* terbium(III) telluride (Tb$_{2}$Te$_{3}$) (Fddd, no. 70), (010) surface: the study of adsorption in HSE06+D4 (starting from r²SCAN+rVV10's structures) adsorption energy ΔE_O calculated with HSE06+D4 0.51 eV, adsorption energy ΔE_S calculated with HSE06+D4 -0.50 eV, E$_{ads}$(O) − E$_{ads}$(S) (HSE06+D4) 1.008 eV
* Ti$_{8}$C$_{4}$N$_{3}$(001) slab (C2/m, no. 12): the study of adsorption in HSE06+D4 (starting from r²SCAN's structures) adsorption energy ΔE_O calculated with HSE06+D4 -3.02 eV